Simulation summary

[r2SCAN meta-GGA] La₃Pt₂In₃ in #189, neutral missing lanthanum atom (VLa), 24-atom cell, from the pure elements: formation energy E_f = 3.56 eV
[DFT (PBEsol)] AuCu₅Sn₄ in #1, neutral missing copper atom (VCu) (next to 2 Au, 3 Cu and 5 Sn), 30-atom cell, from the pure elements: formation energy E_f = -0.46 eV
[PET-OMat-S (machine-learned potential)] BaPd4Bi2 in P42/mnm, neutral Pd-on-Ba antisite, 28-atom cell, from the pure elements: formation energy E_f = 1.81 eV
[DFT (PBEsol)] WMo₃Cu₂Al₁₀ in #65, neutral missing aluminum atom (VAl) (next to 6 Al, 2 Cu, 3 Mo and 1 W), 32-atom cell, from the pure elements: formation energy E_f = 3.08 eV
[DFT (PBEsol)] ScTl₂InBr₆ in #146, neutral missing thallium atom (VTl) (site 2 of 2), 30-atom cell, from the pure elements: formation energy E_f = 1.58 eV
[SevenNet-0 (machine-learned potential)] YRu₂Ga₂C in #123, neutral missing carbon atom (VC), 24-atom cell, from the pure elements: formation energy E_f = 0.49 eV
[PET-OMat-S (machine-learned potential)] Sc₇AlN₈ in #10, neutral missing scandium atom (VSc) (site 2 of 5), 32-atom cell, from the pure elements: formation energy E_f = 9.35 eV
[HSE06 hybrid DFT] Pd₃Au₇ in #12, neutral gold-on-palladium antisite (AuPd) (next to 10 Au and 2 Pd), 30-atom cell, Au-rich (remark: doubtful: it includes the strain energy of another functional's geometry): formation energy E_f = -0.13 eV
[DFT (PBEsol)] α-UO₃ in #164, neutral hydrogen interstitial (Hᵢ), 36-atom cell, O-rich: formation energy E_f = -0.45 eV
[HSE06 hybrid DFT] InGaNAs in Pmm2, neutral Ga vacancy, 32-atom cell, from the pure elements (remark: doubtful: it includes the strain energy of another functional's geometry): formation energy E_f = 2.00 eV
[HSE06 hybrid DFT] Hf₂CSb in #194, neutral hafnium-on-antimony antisite (HfSb), 32-atom cell, from the pure elements (remark: doubtful: it includes the strain energy of another functional's geometry): formation energy E_f = 2.59 eV
[SevenNet-0 (machine-learned potential)] HfZr₁₂Al₃ in #123, neutral missing aluminum atom (VAl) (site 2 of 2), 32-atom cell, from the pure elements: formation energy E_f = 2.75 eV
[MS1] Sb10Se3 in R-3m, neutral Sb vacancy (site 2 of 5), 52-atom cell, Sb-rich (remark: doubtful: it includes the strain energy of another functional's geometry): formation energy E_f = 1.46 eV
[rMS-RPBEl] Au3Ag2In4 in P3m1, neutral In-on-Au antisite (next to 4 Ag and 4 In), 36-atom cell, from the pure elements (remark: doubtful: it includes the strain energy of another functional's geometry): formation energy E_f = 0.45 eV
[PET-MAD-S 1.6 (machine-learned potential)] Nb7Rh in R-3m, neutral Nb vacancy (site 2 of 3), 32-atom cell, Rh-rich: formation energy E_f = 2.02 eV
[HSE06 hybrid DFT] TaRu2Rh in P4/mmm, neutral Rh-on-Ta antisite, 32-atom cell, from the pure elements (remark: doubtful: it includes the strain energy of another functional's geometry): formation energy E_f = 2.44 eV
[BEEF-vdW] La₂YO₃ in #164, neutral missing yttrium atom (VY), 24-atom cell, from the pure elements (remark: doubtful: it includes the strain energy of another functional's geometry): formation energy E_f = 1.52 eV
[PET-OMat-S (machine-learned potential)] La2Ga2Sn in P4/mbm, neutral Ga vacancy, 30-atom cell, from the pure elements: formation energy E_f = 1.09 eV
[HSE06 hybrid DFT] BaPdTe in #187, neutral missing tellurium atom (VTe) (site 2 of 2), 36-atom cell, from the pure elements (remark: doubtful: it includes the strain energy of another functional's geometry): formation energy E_f = 4.39 eV
[DFT (PBEsol)] Zn₃SbI₃ in #6, neutral zinc-on-antimony antisite (ZnSb), 28-atom cell, from the pure elements: formation energy E_f = 2.19 eV
[DFT (PBEsol)] Ca₂PdNi₃As₄ in #115, neutral palladium-on-calcium antisite (PdCa), 30-atom cell, from the pure elements: formation energy E_f = 3.55 eV
[DFT-LDA] Ta₃InB₂ in #194, neutral missing tantalum atom (VTa) (6-fold site), 36-atom cell, from the pure elements (remark: doubtful: it includes the strain energy of another functional's geometry): formation energy E_f = 8.01 eV
[r²SCAN+rVV10] Pb₄S₃Se in #47, neutral lead interstitial (Pbᵢ), 32-atom cell, from the pure elements: formation energy E_f = 2.75 eV
[PET-MAD-S 1.6 (machine-learned potential)] TaW₂SnS₈ in #44, neutral fluorine interstitial (Fᵢ), 24-atom cell, from the pure elements (remark: doubtful: it includes the strain energy of another functional's geometry): formation energy E_f = -0.93 eV
[rev-vdW-DF2] TaNbMoRh in #216, neutral molybdenum-on-tantalum antisite (MoTa), 32-atom cell, from the pure elements (remark: doubtful: it includes the strain energy of another functional's geometry): formation energy E_f = 0.89 eV
[r²SCAN+D3(BJ)] Ga₄AlAs₅ in #119, neutral gallium-on-aluminum antisite (GaAl), 50-atom cell, from the pure elements (remark: doubtful: it includes the strain energy of another functional's geometry): formation energy E_f = 0.31 eV
[r2SCAN meta-GGA] Mg₂CdZnSe₄ in #156, neutral oxygen interstitial (Oᵢ), 32-atom cell, from the pure elements: formation energy E_f = -0.63 eV
[r2SCAN meta-GGA] FeIr₆Pt in #123, neutral missing iridium atom (VIr) (next to 8 Ir and 4 Pt), 32-atom cell, from the pure elements: formation energy E_f = 0.96 eV
[DFT (PBEsol)] Ru₄Ir₄Co in #139, neutral cobalt-on-ruthenium antisite (CoRu), 27-atom cell, from the pure elements: formation energy E_f = 0.20 eV
[DFT-LDA] TeO3 in P6322, neutral H interstitial, 48-atom cell, O-rich (remark: doubtful: it includes the strain energy of another functional's geometry): formation energy E_f = -1.65 eV
[r2SCAN meta-GGA] Hf₃ZrC₂N₂ in #12, neutral missing hafnium atom (VHf) (next to 2 C and 4 N), 32-atom cell, from the pure elements: formation energy E_f = 4.27 eV
[mBEEF] Pb₅HgTe₆ in #12, neutral missing tellurium atom (VTe) (site 2 of 2), 36-atom cell, from the pure elements (remark: doubtful: it includes the strain energy of another functional's geometry): formation energy E_f = 0.95 eV